Computed values

Crystal, Space group, System, Method, Result
Hf5Nb2C6O2, "R-3m, #166", -, DFT-r2SCAN, magnetic moment 0.00 μB/atom
YAcSe3, "Cmcm, #63", -, DD-r2SCANH with spin-orbit coupling, excess of the least direct gap over the band gap by DD-r2SCANH 0.54 eV
Y4Rh3, "I-43d, #220", -, revTPSS, magnetic moment 0.00 μB/atom
chalcopyrite MgSiAs2, -, -, "the study of doping limits (r2SCAN, against HSE06's band edges)", p-type doping limit above the valence-band top 0.04 eV; n-type doping limit below the conduction-band bottom 0.07 eV
Zr2NbC3, Immm, -, DFT-r2SCAN, magnetic moment 0.00 μB/atom
Ti3GaN, Cmcm, (130) surface, DFT-r2SCAN, work function 3.96 eV
KCuBeTiSe3S, "Ama2, #40", -, DFT-r2SCAN, volume 24.2 Å³/atom
KNiPtGe2, F222, -, DFT-r2SCAN, formation energy -0.33 eV/atom
La4Ac2CuW2O13Cl5 (100) surface, "P-1, #2", -, r2SCAN+rVV10, surface energy 0.70 J/m2
CaTl3, "Pm-3m, #221", -, DFT-PBEsol, density 10.02 g/cm³; states at Fermi level 0.51 per eV per atom
NbWS3Cl, "P3m1, #156", -, HSE06+D3, formation energy -1.14 eV/atom
Ag2GaCrSe4, C2, -, r2SCAN+rVV10, largest atomic moment 2.89 μB; magnetisation 0.18 T; size of the spin polarisation at Fermi level 100 %; lead of parallel spins over the best other order 19 meV per magnetic atom